Compound & Case & Functional & Remark & Stable charge across the gap of amorphous In3GaZn2O8 [e] \\
\hline
O vacancy decorated with 2 F atoms near the amorphous HfO2/amorphous In3GaZn2O8 interface & within non-crystalline In3GaZn2O8, 0.5 Å from interface no. 2 & HSE & one site in one model; shallow levels aren't counted & 0.00 \\